DFT results

Task: estimate the r²SCAN result for cubic NbCoNi4 [F-43m, no. 216].
Answer: ΔEf -0.2 eV per atom

Task: estimate the SG4 result for tetragonal MgGeAs2 [I-42d, no. 122].
Answer: harmonic mean of the directional hole effective masses 0.135 m0

Task: estimate the rMS-RPBEl result for hexagonal SrCuP [P-6m2, no. 187].
Answer: ΔEf -0.8 eV per atom

Q: What does SevenNet-0 (machine-learned potential) give for tetragonal MnFePt2Ni4 [P-4m2, no. 115] ((1+1) SL)?
A: The bulk modulus K is 146 GPa.

Q: What does PBEsol+DMFT give for trigonal Cs2MnCdBr6 [P-3m1, no. 164] ((1+1) SL)?
A: The highest long-lived on-site d-electron moment in the paramagnetic (PM) phase is 4.871 Bohr magnetons and the max. d-shell μ_inst is 4.884 Bohr magnetons.

Task: estimate the HSEsol result for A15 Mo3Sn.
Answer: computed band gap 0.0 eV

Q: What does r2SCAN+SOC give for HfNb2 [Cmcm]?
A: The electronic density of states near the Fermi level (within about 0.4 eV) is 1.274 states/eV per atom.

Q: What does PBEsol give for tetragonal scheelite BiVO4 [I41/a, no. 88]?
A: The ΔEf is -2.0 eV per atom.